Relaxed structures from a DFT study of these cases:
- an O vacancy with added 2 F near the interface of amorphous HfO2 on amorphous Al2O3
- an O vacancy near the interface of amorphous HfO2 on amorphous Al2O3

They can include metastable forms and reference structures, such as a clean host or a free molecule. Learned potentials proposed many of the starting structures, and made any amorphous part.

A periodic cell (Al52F2Hf40O157, charge +1, net moment 1 μB), relaxed in r2SCAN:
251
Lattice="11 0 0 0 11 0 0 0 23.3476" pbc="T T T"
Al 3.318 7.157 0.02
O 0.76 4.512 0.14
Hf 0.065 6.552 0.233
Hf 1.204 9.494 0.346
Hf 4.697 2.299 0.449
O 2.428 0.161 0.545
O 9.676 3.081 0.504
O 3.763 5.447 0.534
O 7.137 7.261 0.621
Hf 8.177 1.846 0.82
Hf 4.527 9.987 0.964
O 10.083 8.238 1.148
Hf 8.089 8.938 1.088
O 1.764 7.599 1.164
O 4.435 7.819 1.329
O 8.61 10.985 1.482
O 7.491 4.972 1.57
O 0.984 1.923 1.679
Hf 5.37 5.81 1.836
O 6.332 9.826 1.781
O 4.418 1.161 2.022
O 5.077 3.757 1.966
O 10.207 5.659 2.018
Hf 0.074 3.758 2.128
O 0.911 9.827 2.369
O 7.085 1.765 2.66
O 3.467 9.935 2.655
Hf 2.338 0.7 2.763
O 1.666 4.387 2.994
Hf 2.924 7.998 3.065
Hf 10.697 8.271 3.142
O 8.445 9.017 3.167
Hf 8.442 5.261 3.303
O 3.944 6.284 3.352
Hf 7.396 10.872 3.355
O 9.545 3.476 3.512
O 6.608 6.455 3.488
Hf 5.262 2.605 3.668
O 1.229 7.122 3.674
O 3.464 1.789 4.15
O 9.409 6.947 4.193
O 7.092 3.997 4.34
O 1.231 0.835 4.44
O 8.941 0.549 4.521
O 4.455 4.187 4.599
Hf 2.55 5.171 4.563
Hf 7.426 7.945 4.738
O 6.314 9.763 4.697
Hf 8.362 2.513 5.034
O 3.171 8.554 4.964
O 10.776 9.125 4.958
O 6.417 1.603 5.209
Hf 10.749 0.076 5.472
O 1.861 3.512 5.536
Hf 5.669 5.554 5.538
O 7.696 6.116 5.808
O 5.706 7.6 5.846
O 1.224 6.035 6.003
Hf 4.614 9.3 6.014
O 4.168 0.289 6.138
Hf 2.622 1.656 6.111
O 9.944 5.057 6.127
Hf 10.418 7.184 6.103
O 10.3 2.088 6.183
O 8.554 8.668 6.202
O 3.748 5.888 6.404
O 1.421 0.006 6.841
O 8.101 3.107 6.917
Hf 0.528 4.064 6.937
O 4.257 2.816 7.075
Hf 5.609 1.308 7.229
O 6.199 4.773 7.288
O 0.816 8.208 7.314
O 9.896 10.629 7.416
Hf 8.329 5.068 7.467
Hf 2.476 6.94 7.547
O 7.68 0.801 7.637
Hf 7.898 9.823 7.633
O 5.844 10.097 7.715
O 1.559 2.423 7.833
O 3.629 8.676 7.832
O 9.469 6.941 7.856
Hf 9.418 1.76 8.079
O 10.032 3.747 8.417
O 1.273 5.365 8.354
Hf 0.668 9.956 8.354
O 3.884 0.796 8.742
Hf 4.865 4.171 8.712
O 5.964 2.479 8.996
O 3.646 6.059 9.264
O 0.008 0.78 9.398
F 6.014 5.925 9.408
O 8.468 9.257 9.415
Hf 4.294 9.903 9.393
O 8.449 5.424 9.546
Hf 2.192 1.712 9.626
O 3.092 3.612 9.66
O 2.136 10.323 9.79
Hf 9.418 7.27 9.861
O 1.804 7.412 9.905
O 8.878 2.118 10.028
O 5.902 8.491 9.974
O 0.004 8.633 9.978
Hf 1.89 5.257 10.184
O 0.743 3.629 10.501
Hf 9.554 3.977 10.516
O 5.826 10.921 10.518
Hf 4.86 7.024 10.691
Hf 5.559 1.897 10.897
O 5.404 4.002 10.964
O 10.637 5.973 10.962
O 3.655 8.688 11.07
Hf 7.306 9.636 11.101
Hf 10.203 0.847 11.32
O 3.675 1.556 11.254
Hf 1.556 8.956 11.397
O 8.392 7.823 11.492
O 1.276 1.41 11.63
O 8.261 0.283 11.805
O 8.218 4.378 12.046
F 3.215 6.01 11.981
Al 6.491 4.68 12.133
O 6.182 6.455 12.109
O 10.972 10.098 12.13
O 10.179 2.703 12.179
Al 0.898 3.139 12.229
Al 2.752 1.203 12.744
O 6.477 2.095 12.706
Al 10.799 6.242 12.742
O 1.179 7.418 12.829
O 0.793 4.79 13.018
Al 7.54 7.304 12.999
O 6.896 9.074 13.015
O 2.163 10.415 13.185
Al 8.127 1.336 13.353
O 2.273 2.892 13.373
O 9.136 6.273 13.526
O 4.271 0.629 13.627
O 9.824 0.712 13.711
Al 2.723 6.658 13.689
O 6.597 4.569 13.913
Al 0.341 10.659 13.889
Al 8.389 4.519 13.995
O 3.565 8.203 13.982
Al 5.629 1.553 14.199
O 8.633 2.791 14.332
Al 3.614 10.016 14.268
O 4.359 5.856 14.409
O 7.021 0.478 14.538
Al 1.562 4.081 14.67
O 6.789 7.27 14.745
Al 6.859 9.717 14.675
O 0.895 1.187 14.869
Al 10.239 2.107 14.912
Al 4.932 7.525 14.995
Al 5.363 4.605 15.143
O 1.951 5.841 15.091
O 10.852 9.617 15.221
O 10.849 3.83 15.275
O 5.2 9.483 15.28
O 5.198 2.793 15.4
O 8.245 9.172 15.626
O 8.44 5.198 15.794
O 3.092 10.81 15.771
Al 8.219 7.301 15.918
Al 2.207 1.34 16.043
O 2.407 3.197 15.996
O 9.993 7.069 16.207
O 9.692 1.211 16.342
Al 10.255 5.174 16.426
Al 9.34 10.412 16.366
Al 0.068 8.441 16.519
O 4.335 7.315 16.65
Al 2.277 6.247 16.837
O 5.853 4.89 16.876
Al 4.351 10.303 17.014
Al 5.517 2.388 17.168
O 1.639 7.911 17.162
O 5.323 0.713 17.34
O 7.258 2.842 17.35
Al 7.646 4.65 17.324
O 0.731 5.485 17.351
O 7.367 7.168 17.493
Al 8.533 1.656 17.567
O 10.357 9.682 17.642
O 8.027 10.977 17.602
O 2.506 1.543 17.748
Al 2.551 3.381 17.792
Al 5.62 7.613 17.807
O 9.593 4.359 17.921
O 3.206 5.17 17.909
O 5.532 9.33 18.02
O 2.965 10.068 18.198
O 4.423 3.16 18.417
Al 4.922 4.976 18.464
Al 2.126 8.657 18.697
Al 6.875 10.26 18.692
O 1.176 3.534 18.95
Al 0.166 5.037 19.031
O 9.137 2.053 19.143
O 7.625 5.123 19.062
O 5.33 6.585 19.176
Al 10.702 10.373 19.245
Al 2.701 0.504 19.256
Al 8.016 6.975 19.274
O 9.739 6.877 19.497
O 7.656 8.868 19.508
O 0.87 0.629 19.551
Al 8.825 3.84 19.587
O 0.691 8.986 19.683
O 3.079 7.919 19.944
O 1.133 6.254 19.951
O 6.715 0.436 20.092
Al 1.011 2.298 20.203
O 2.766 1.992 20.289
O 5.37 4.441 20.272
Al 3.993 3.211 20.395
O 9.462 10.787 20.401
Al 8.275 1.284 20.543
O 10.276 4.237 20.538
Al 0.015 7.551 20.454
O 3.8 10.645 20.535
Al 2.704 6.309 20.777
O 7.857 3.053 20.88
Al 5.734 6.097 20.988
O 7.281 6.983 21.008
O 2.997 4.533 21.122
Al 3.997 8.891 21.146
Al 7.263 8.727 21.219
Al 5.298 0.319 21.261
O 5.087 2.249 21.422
O 5.678 9.383 21.558
Al 6.398 3.495 21.657
O 4.337 6.971 21.722
O 0.484 2.412 21.908
Al 9.555 10.637 22.148
O 0.08 8.086 22.163
O 8.482 1.016 22.323
Al 10.382 3.873 22.342
O 6.393 5.106 22.421
O 1.951 6.349 22.422
O 8.409 9.31 22.441
O 9.455 5.545 22.716
O 3.128 8.97 22.78
Al 2.515 4.564 22.898
O 0.093 10.959 22.898
O 5.171 0.409 23.04
O 2.829 2.8 23.233
Al 1.352 1.546 23.285
O 6.63 2.731 23.315
Al 7.789 5.741 23.316

A periodic cell (Al52F2Hf40O157, charge +1, net moment 1 μB), relaxed in r2SCAN:
251
Lattice="11 0 0 0 11 0 0 0 23.3476" pbc="T T T"
Al 7.823 5.722 0.013
Al 3.351 7.168 0.015
O 0.794 4.52 0.15
Hf 0.088 6.554 0.271
Hf 1.231 9.503 0.328
Hf 4.723 2.301 0.438
O 2.458 0.167 0.533
O 9.699 3.082 0.511
O 3.81 5.455 0.51
O 7.138 7.245 0.628
Hf 8.196 1.842 0.812
Hf 4.535 9.995 0.98
Hf 8.081 8.937 1.075
O 1.786 7.613 1.162
O 10.06 8.213 1.159
O 4.452 7.833 1.329
O 8.622 10.975 1.462
O 7.503 4.961 1.601
O 1.015 1.931 1.677
Hf 5.387 5.821 1.846
O 6.337 9.827 1.797
O 5.087 3.756 1.949
O 4.429 1.151 2.012
O 10.209 5.623 2.017
Hf 0.089 3.755 2.147
O 0.9 9.87 2.34
O 7.083 1.759 2.61
O 3.462 9.928 2.676
Hf 2.363 0.715 2.76
O 1.677 4.405 3.007
Hf 2.908 7.99 3.075
Hf 10.669 8.372 3.149
O 8.453 9.035 3.165
Hf 8.463 5.257 3.343
O 3.921 6.271 3.311
Hf 7.397 10.887 3.367
O 9.562 3.466 3.533
O 6.611 6.45 3.494
Hf 5.294 2.61 3.643
O 1.173 7.197 3.671
O 3.483 1.821 4.134
O 9.433 6.968 4.173
O 7.096 3.961 4.339
O 1.27 0.837 4.449
O 8.977 0.551 4.487
O 4.519 4.205 4.588
Hf 2.621 5.123 4.571
Hf 7.468 7.928 4.725
O 6.353 9.737 4.713
Hf 8.393 2.501 5.043
O 3.201 8.463 4.994
O 10.775 9.159 4.992
O 6.456 1.538 5.127
Hf 10.771 0.105 5.493
O 1.892 3.489 5.539
Hf 5.739 5.532 5.593
O 7.761 6.037 5.734
O 5.762 7.564 5.855
O 4.176 0.239 6.05
O 1.325 6.032 5.997
Hf 4.647 9.263 6.006
Hf 2.633 1.614 6.099
O 10.039 5.072 6.095
Hf 10.52 7.173 6.075
O 10.297 2.099 6.182
O 8.576 8.592 6.224
O 3.817 5.831 6.416
O 1.416 0.009 6.847
O 8.087 3.161 6.899
O 4.337 2.801 6.972
Hf 0.599 4.093 6.958
Hf 5.653 1.227 7.142
O 0.923 8.182 7.307
O 9.896 10.606 7.407
O 7.726 0.801 7.469
O 6.265 5 7.493
Hf 8.415 5.099 7.474
Hf 2.584 6.931 7.541
Hf 7.918 9.816 7.585
O 5.867 10.104 7.673
O 1.582 2.435 7.816
O 3.689 8.663 7.837
O 9.597 6.909 7.853
Hf 9.408 1.788 8.079
O 10.05 3.801 8.406
O 1.434 5.382 8.361
Hf 0.634 9.905 8.359
O 3.829 0.776 8.611
Hf 4.879 4.024 8.597
O 5.984 2.33 8.889
O 4.063 5.901 9.25
O 10.98 0.8 9.355
O 8.398 9.231 9.378
Hf 4.271 9.948 9.386
O 8.352 5.479 9.518
Hf 2.185 1.636 9.585
O 3.143 3.521 9.632
O 2.117 10.314 9.742
Hf 9.415 7.315 9.863
O 5.782 8.401 9.935
O 0.019 8.642 9.93
O 8.807 2.164 9.967
Hf 2.099 5.195 10.174
O 2.277 7.254 10.164
O 5.85 10.923 10.399
O 0.728 3.78 10.548
Hf 9.51 4.034 10.513
O 5.601 3.994 10.721
Hf 5.593 1.896 10.836
Hf 4.547 7.178 10.785
O 10.51 6.038 11.01
Hf 7.246 9.6 11.075
O 3.688 1.509 11.182
O 3.682 8.991 11.231
Hf 10.192 0.798 11.279
Hf 1.547 8.9 11.377
O 1.262 1.431 11.549
O 8.302 7.813 11.475
O 8.279 0.198 11.766
O 8.2 4.458 12.038
O 6.03 6.446 12.032
O 10.101 2.663 12.079
Al 6.436 4.674 12.103
F 3.177 5.817 12.117
O 10.98 10.086 12.123
Al 0.798 3.151 12.216
O 6.596 2.097 12.567
Al 2.737 1.217 12.69
Al 10.732 6.262 12.768
O 1.158 7.398 12.855
Al 7.413 7.285 12.963
O 6.778 9.069 12.985
O 0.594 4.75 13.116
O 2.122 10.465 13.23
Al 8.136 1.345 13.313
O 2.089 2.834 13.39
F 4.593 3.341 13.439
O 4.276 0.629 13.541
O 9.066 6.334 13.576
O 9.83 0.729 13.691
Al 2.684 6.647 13.736
O 6.609 4.625 13.913
Al 0.334 10.666 13.897
Al 5.551 1.727 14.042
Al 8.372 4.549 13.969
O 3.543 8.209 13.981
Al 3.62 10.052 14.237
O 8.659 2.821 14.295
O 4.29 5.861 14.44
O 6.951 0.542 14.452
Al 6.799 9.79 14.62
Al 1.477 4.066 14.682
O 6.73 7.262 14.725
Al 10.219 2.104 14.94
Al 5.177 4.401 14.928
O 0.843 1.164 14.965
Al 4.896 7.491 14.997
O 1.875 5.833 15.113
O 10.81 9.613 15.219
O 5.18 9.49 15.308
O 10.826 3.8 15.42
O 5.274 2.638 15.563
O 8.191 9.202 15.564
O 8.451 5.165 15.82
Al 8.182 7.338 15.844
O 3.165 10.885 15.761
Al 2.218 1.365 16.028
O 2.429 3.222 15.978
O 9.947 7.094 16.218
O 9.632 1.202 16.334
Al 9.296 10.404 16.348
Al 10.239 5.234 16.433
Al 0.042 8.456 16.523
O 4.24 7.298 16.652
O 5.744 4.881 16.8
Al 2.28 6.269 16.83
Al 4.341 10.273 17.013
Al 7.458 4.624 17.177
O 1.609 7.925 17.164
Al 5.519 2.28 17.267
O 7.242 2.836 17.435
O 0.699 5.536 17.392
O 7.342 7.185 17.447
O 5.365 0.608 17.639
Al 8.509 1.628 17.575
O 10.321 9.692 17.645
O 7.975 10.973 17.575
O 2.519 1.56 17.738
Al 2.527 3.383 17.782
Al 5.577 7.566 17.764
O 3.145 5.159 17.927
O 9.636 4.423 18.03
O 5.462 9.254 18.028
O 2.933 10.082 18.176
O 4.406 3.151 18.435
Al 4.856 4.954 18.393
Al 6.716 10.359 18.621
Al 2.124 8.665 18.69
O 7.796 5.113 18.91
O 1.149 3.536 18.95
O 9.181 2.02 19.132
Al 0.203 5.079 19.084
O 5.333 6.519 19.125
Al 2.714 0.515 19.242
Al 8.061 7.158 19.183
Al 10.708 10.387 19.236
O 7.631 8.971 19.442
O 0.883 0.641 19.543
O 9.755 6.963 19.498
Al 8.883 3.768 19.61
O 0.708 9.012 19.692
O 3.102 7.926 19.922
O 1.143 6.284 19.998
O 6.717 0.457 20.113
Al 1.03 2.295 20.209
O 5.468 4.42 20.23
O 2.782 2.006 20.281
Al 4.03 3.213 20.376
O 9.484 10.779 20.414
Al 8.291 1.249 20.541
Al 0.032 7.593 20.485
O 3.811 10.656 20.521
O 10.288 4.256 20.57
Al 2.74 6.329 20.78
O 7.869 3.032 20.851
O 7.282 7.022 20.87
Al 5.767 6.099 20.951
O 3.06 4.553 21.102
Al 4.016 8.902 21.128
Al 7.27 8.77 21.156
Al 5.306 0.326 21.268
O 5.095 2.264 21.439
O 5.689 9.395 21.543
Al 6.427 3.501 21.649
O 4.372 6.977 21.695
O 0.51 2.425 21.912
O 0.116 8.111 22.194
Al 9.57 10.629 22.162
O 8.5 1.014 22.319
Al 10.416 3.886 22.369
O 6.471 5.13 22.376
O 1.986 6.352 22.426
O 8.409 9.3 22.422
O 9.482 5.56 22.733
O 3.154 8.972 22.767
Al 2.55 4.575 22.89
O 0.113 10.969 22.896
O 5.2 0.406 23.045
O 2.856 2.81 23.224
Al 1.38 1.556 23.285
O 6.657 2.75 23.302

A periodic cell (Al52F2Hf40O157, charge +2), relaxed in r2SCAN:
251
Lattice="11 0 0 0 11 0 0 0 23.3476" pbc="T T T"
Al 3.34 7.156 0.037
O 0.769 4.492 0.146
Hf 0.075 6.529 0.285
Hf 1.216 9.478 0.3
Hf 4.699 2.249 0.431
O 9.676 3.072 0.495
O 3.79 5.438 0.536
O 2.449 0.14 0.555
O 7.104 7.231 0.636
Hf 8.179 1.83 0.781
Hf 8.049 8.929 1.04
Hf 4.493 9.989 1.031
O 10.017 8.184 1.149
O 1.795 7.619 1.179
O 4.425 7.827 1.367
O 8.605 10.973 1.458
O 7.485 4.944 1.558
O 0.973 1.894 1.656
Hf 5.385 5.79 1.823
O 6.318 9.823 1.776
O 5.075 3.718 1.944
O 4.414 1.097 2.025
O 10.184 5.579 2.001
Hf 0.06 3.709 2.124
O 0.852 9.908 2.296
O 7.063 1.762 2.593
Hf 2.316 0.693 2.754
O 3.438 9.892 2.795
O 1.684 4.372 2.928
Hf 2.879 7.949 3.099
Hf 10.615 8.456 3.119
O 8.423 9.042 3.138
Hf 8.465 5.247 3.272
O 3.912 6.248 3.322
Hf 7.398 10.897 3.328
O 9.546 3.454 3.523
O 6.603 6.42 3.487
Hf 5.277 2.555 3.627
O 1.105 7.265 3.596
O 3.436 1.835 4.117
O 9.381 6.972 4.129
O 1.232 0.853 4.433
O 7.115 4.003 4.365
O 8.944 0.569 4.475
Hf 2.62 5.021 4.509
O 4.525 4.151 4.563
O 6.303 9.746 4.648
Hf 7.426 7.938 4.678
O 10.716 9.205 4.962
O 6.442 1.567 5.149
Hf 8.381 2.521 5.059
O 3.108 8.281 5.191
Hf 10.734 0.144 5.483
O 1.819 3.486 5.542
Hf 5.73 5.514 5.549
O 1.247 6.054 5.798
O 7.75 6.129 5.797
O 5.709 7.566 5.789
O 4.155 0.267 6.013
Hf 10.386 7.213 6.039
Hf 4.663 9.322 5.965
Hf 2.61 1.647 6.102
O 10.012 5.099 6.13
O 10.243 2.095 6.178
O 8.541 8.642 6.17
O 3.803 5.765 6.325
O 1.395 0.062 6.837
O 8.082 3.181 6.931
O 4.326 2.829 6.971
Hf 0.639 4.222 7.01
Hf 2.555 7.138 7.055
Hf 5.628 1.272 7.173
O 0.8 8.253 7.207
O 9.87 10.646 7.404
O 7.696 0.828 7.536
O 6.249 5.016 7.452
Hf 8.384 5.12 7.501
Hf 7.911 9.844 7.574
O 5.856 10.076 7.594
O 1.561 2.491 7.816
O 9.529 6.953 7.849
O 3.652 8.715 7.798
Hf 9.404 1.826 8.082
O 1.592 5.603 8.239
Hf 0.6 9.952 8.34
O 10.081 3.856 8.418
O 3.84 0.793 8.574
Hf 4.933 4.117 8.7
O 5.985 2.378 8.907
O 10.97 0.849 9.357
O 8.376 9.25 9.368
Hf 4.273 9.94 9.371
O 3.185 3.533 9.546
O 8.321 5.501 9.531
O 4.204 5.958 9.461
Hf 2.211 1.684 9.573
O 2.095 10.371 9.699
Hf 9.411 7.362 9.847
O 0.039 8.653 9.885
O 8.835 2.223 9.997
Hf 2.231 5.302 10.104
O 5.731 8.432 10.069
O 5.894 10.954 10.286
O 0.836 3.893 10.511
Hf 9.557 4.107 10.51
O 2.292 7.287 10.538
O 5.635 3.955 10.779
Hf 5.66 1.873 10.861
O 10.448 6.053 10.998
Hf 4.44 7.254 11.045
Hf 7.23 9.614 11.062
O 3.747 1.532 11.179
O 3.662 9.196 11.227
Hf 10.164 0.94 11.292
Hf 1.537 9.041 11.345
O 1.304 1.511 11.542
O 8.335 7.864 11.475
O 8.214 0.302 11.762
F 3.352 5.528 11.955
O 10.209 2.82 12.078
O 8.193 4.451 12.052
Al 6.452 4.745 12.085
O 6.067 6.484 12.115
O 10.941 10.197 12.069
Al 0.922 3.284 12.181
Al 2.754 1.247 12.671
O 6.463 2.071 12.724
Al 10.66 6.277 12.735
O 0.891 7.57 12.866
Al 7.461 7.327 12.96
O 6.818 9.091 12.992
O 0.679 4.864 13.124
O 2.111 10.445 13.195
Al 8.103 1.328 13.347
O 2.258 2.936 13.341
O 4.251 0.635 13.576
O 9.845 0.842 13.607
O 9.016 6.336 13.557
O 3.665 8.1 13.733
Al 0.288 10.711 13.847
O 6.541 4.505 13.886
Al 8.348 4.551 13.967
Al 2.154 7.211 14.025
Al 5.625 1.494 14.196
Al 3.607 10.026 14.211
O 8.632 2.829 14.298
O 7.018 0.428 14.539
Al 1.6 4.137 14.648
O 4.45 5.694 14.575
O 6.75 7.28 14.727
Al 6.809 9.653 14.68
O 0.886 1.205 14.873
Al 10.246 2.146 14.909
Al 4.905 7.403 14.918
Al 5.425 4.443 15.239
O 2.035 5.874 15.165
F 1.637 8.444 15.164
O 5.119 9.434 15.242
O 10.616 9.746 15.169
O 10.888 3.834 15.331
O 5.253 2.653 15.497
O 8.163 9.136 15.685
O 3.145 10.862 15.748
O 8.444 5.195 15.786
Al 8.251 7.276 15.864
Al 2.22 1.371 16.01
O 2.444 3.222 15.98
O 10.066 7.08 16.13
O 9.661 1.22 16.297
Al 10.275 5.197 16.413
Al 0.195 8.491 16.378
Al 9.322 10.388 16.359
O 4.234 7.252 16.604
O 5.878 4.853 16.933
Al 2.391 6.272 16.927
Al 4.323 10.25 17.004
Al 5.57 2.274 17.269
Al 7.666 4.681 17.348
O 7.286 2.832 17.411
O 0.765 5.461 17.368
O 1.56 7.789 17.413
O 5.402 0.582 17.513
O 7.382 7.067 17.454
Al 8.578 1.651 17.574
O 10.441 9.681 17.592
O 8.061 10.978 17.624
O 2.532 1.542 17.723
Al 5.611 7.514 17.739
Al 2.565 3.371 17.788
O 9.588 4.418 17.938
O 5.497 9.22 17.937
O 3.234 5.122 17.983
O 2.926 10.045 18.188
O 4.456 3.097 18.449
Al 4.952 4.907 18.511
Al 6.765 10.303 18.59
Al 2.083 8.667 18.804
O 1.166 3.546 18.931
O 9.199 2.051 19.148
Al 0.15 5.072 19.068
O 7.638 5.117 19.104
Al 2.674 0.507 19.233
O 5.334 6.55 19.156
Al 10.685 10.365 19.209
Al 8.019 7.006 19.254
O 7.612 8.884 19.415
O 0.846 0.638 19.503
O 9.742 6.877 19.514
Al 8.826 3.817 19.603
O 0.665 9.024 19.786
O 1.119 6.252 20.013
O 3.074 7.912 19.996
O 6.7 0.423 20.076
Al 0.956 2.296 20.18
O 2.724 1.997 20.271
O 5.363 4.424 20.294
Al 3.971 3.192 20.415
O 9.447 10.764 20.375
Al 8.271 1.25 20.51
O 10.277 4.221 20.546
Al 0 7.556 20.501
O 3.773 10.647 20.519
O 7.826 3.009 20.841
Al 2.705 6.3 20.812
Al 5.757 6.104 20.986
O 7.282 7.022 20.98
O 2.994 4.522 21.142
Al 7.267 8.773 21.136
Al 4.008 8.884 21.163
Al 5.292 0.297 21.252
O 5.061 2.226 21.436
O 5.681 9.393 21.506
Al 6.391 3.479 21.645
O 4.36 6.96 21.74
O 0.484 2.405 21.902
Al 9.569 10.626 22.12
O 0.102 8.081 22.216
O 8.495 1.005 22.295
Al 10.401 3.87 22.348
O 6.441 5.098 22.389
O 8.402 9.306 22.405
O 1.967 6.34 22.462
O 9.477 5.552 22.717
O 3.154 8.969 22.791
Al 2.525 4.551 22.921
O 0.118 10.956 22.855
O 5.155 0.357 23.04
O 2.835 2.778 23.236
Al 1.354 1.524 23.265
O 6.62 2.712 23.292
Al 7.807 5.732 23.315
